Simulation summary

Compound & Functional & ΔE relative to P21/c [meV/atom] \\
\hline
rutile GeO₂ & r²SCAN & -73.74 \\